- Pnma TiSi(001) on Pnnm FeP2(010): r²SCAN+rVV10 shortest nearest-neighbour distance across the interface 2.26 Å, dipole potential step across the interface -1.22 eV
- Sn(100) on SnO2(110) (rutile structure): r²SCAN+rVV10 (remark: this method failed a lab check: a work of adhesion's change between two substrates) ideal work of separation 1.39 J/m2, metal–substrate work of adhesion W$_a$ (not exceeding 2σ_metal) 1.19 J/m2, Young–Dupré contact angle 0 deg
- Im-3m Ta(110) on Fd-3m Si(110): r²SCAN+rVV10 shortest nearest-neighbour distance across the interface 2.49 Å, dipole potential step across the interface -0.0345 eV
- P6/mmm SrPd$_5$ (0001) grown on Fm$\bar{3}$m CaF$_2$ (110): r²SCAN+rVV10 (remark: this method failed a lab check: work of separation) ideal work of separation 0.708 J/m2